Computed values

a trigonal CuZnO₂(112̄0) slab [P3m1] (film 6.4 angstroms in thickness) was studied in PBE+U, where its density of states within about 0.2 eV of the Fermi energy equals 0.409 states/eV per atom.

Within PW91, a (001) thin film of TiMo (~10 Å thick ({211} of the parent cubic lattice)) is found to have a density of states within about 0.2 eV of the Fermi energy of 1.346 states/eV per atom.

The (100) surface of LiMnAs [P4/nmm] (3.8 Å film) was studied in DFT (PBE) (remark: not the ground state), where its density of states within about 0.2 eV of the Fermi energy equals 0.723 states/eV per atom, its spin polarization near E_F equals -17.13 % and its largest atomic spin magnetic moment equals 2.976 μB.

A (101̄0) thin film of PtTe (~7 Å thick, outermost Te replaced by Se) was studied in SCAN, where its density of states within about 0.2 eV of the Fermi energy equals 0.628 states/eV per atom.